TaCo2 [Fd-3m] | TM | total magnetic moment per atom 0.2 Bohr magnetons per atom
LaCmBr₃Cl₃ [P6̄], 1/1 superlattice | MVS | total magnetic moment per atom 0.9 Bohr magnetons per atom
LaScW₂Fe₂ [Pmna], 2/2 superlattice | PBEsol | total magnetic moment per atom 0.1 Bohr magnetons per atom
L12 FePt3 [Pm-3m] | LDA (remark: not the ground state) | total magnetic moment per atom 1.0 Bohr magnetons per atom; vs experimental value: FePt3 (disordered, Fm-3m): saturation moment per atom = 1 μB (disordered by plastic deformation, 24.9 at.% Fe)
HfVSe₄ [P3̄m1] | rMS-RPBEl | total magnetic moment per atom 0.2 Bohr magnetons per atom
Ca₂Mn₂SbAsH₂ [P4mm], 1/1 superlattice | r²SCAN (remark: not the ground state) | total magnetic moment per atom 0.8 Bohr magnetons per atom
EuLiTeF [P4/nmm] | r²SCAN | total magnetic moment per atom 1.8 Bohr magnetons per atom
CoAlGe [P4/nmm] | PBEsol | total magnetic moment per atom 0.1 Bohr magnetons per atom
Co₈FeAg [P2/m], 1/1 superlattice | PBEsol | total magnetic moment per atom 1.6 Bohr magnetons per atom
MoFe₃ [Cmcm] | PBEsol | total magnetic moment per atom 1.3 Bohr magnetons per atom
NbVSe₄ [R3m], 1/1 superlattice | v2-sregTM | total magnetic moment per atom 0.1 Bohr magnetons per atom
Cu₃FeS₄ [P4̄3m] | HISS | total magnetic moment per atom 0.4 Bohr magnetons per atom